Calculated properties

F-terminated Si(100)-(2×1), one F per dimer atom, etch step (*Ge)2(*SiF)SiF + HF(g) → (*Ge)2SiF2 + *SiHF (HF breaking the Si-Si dimer bond; Ge in place of two of the site's Si neighbours), cell area 1.18 nm²
functional: r2SCAN+rVV10
zero-point correction to the activation barrier (from the adsorbed state): -0.08 eV
zero-point correction to the transition-state energy (relative to the separated reactants): -0.02 eV
zero-point correction to the adsorption energy before reaction: 0.06 eV
zero-point correction to the reaction energy (from the separated reactants to the product): 0.04 eV

amorphous SiO$_2$ with an areal OH density of 4.1 groups/nm², reaction O-H* + (O)2Zr(C5H5)(NMe2)* → (O)3Zr(C5H5)* + HNMe2 (later ligand exchange; following O-H* + ZrCp(NMe2)3 → O-Zr(C5H5)(NMe2)2* + HNMe2 and then O-H* + O-Zr(C5H5)(NMe2)2* → (O)2Zr(C5H5)(NMe2)* + HNMe2; the grafted Zr is bonded to two O of the surface), surface supercell of 1.45 nm²
functional: r2SCAN+rVV10
remark: one patch of a glass that a learned potential made
zero-point correction to the activation barrier: -0.11 eV